DFT results

- BiCuTeSe (space group Pmc21, #26), under biaxial strain of +3% in the (100) plane: DFT (PBE) distance from Bi to its farthest first-shell neighbor 3.333 Å, ε⊥ (normal to the (100) plane) -1.622 %